formula	symmetry	method	remark	ΔE_mix vs. P4/mbm Pt₃Al and P4/mbm Pd₃Al [meV atom⁻¹]
Pd₅Pt₇Al₄	#38	WC	doubtful: it includes the strain energy of another functional's geometry	-8.738